Simulation summary

| Crystal | Space group | Functional | Result |
|---|---|---|---|
| cubic Eu1 Ni2 | No. 227 | r2SCAN meta-GGA | interband ε2 (3 eV) 15; interband ε2 (5 eV) 7.9 |
| orthorhombic N1 Ni1 Ti2 | No. 63 | r2SCAN meta-GGA | interband ε2 (0.5 eV) 71; interband ε2 (0.75 eV) 36; interband ε2 (1 eV) 27; interband ε2 (1.25 eV) 24; interband ε2 (1.5 eV) 27; interband ε2 (2 eV) 23 |
| NiCuZn2 | P4/mmm | r2SCAN meta-GGA | interband ε2 (0.5 eV) 45; interband ε2 (0.75 eV) 27; interband ε2 (1 eV) 19; interband ε2 (1.25 eV) 14; interband ε2 (1.5 eV) 13; interband ε2 (2 eV) 9.2 |
| tetragonal Au2 Pd1 Zn3 | No. 123 | r2SCAN meta-GGA | interband ε2 (3 eV) 8.5; interband ε2 (5 eV) 4.5 |
| rhombohedral Pu1 S1 | No. 166 | r2SCAN meta-GGA | interband ε2 (0.5 eV) 16; interband ε2 (0.75 eV) 35; interband ε2 (1 eV) 30; interband ε2 (1.25 eV) 32; interband ε2 (1.5 eV) 18; interband ε2 (2 eV) 13 |
| tetragonal Ga4 Ge1 Ru5 | No. 123 | r2SCAN meta-GGA | interband ε2 (0.5 eV) 31; interband ε2 (0.75 eV) 9.1; interband ε2 (1 eV) 4.7; interband ε2 (1.25 eV) 2.8; interband ε2 (1.5 eV) 5.4; interband ε2 (2 eV) 5.7 |
| Pd2AuZn9 | P4/mmm | r2SCAN meta-GGA | interband ε2 (3 eV) 8.4; interband ε2 (5 eV) 6.0 |
| hexagonal Fe3 Ge2 Sr1 | No. 194 | r2SCAN meta-GGA | interband ε2 (3 eV) 8.5; interband ε2 (5 eV) 6.2 |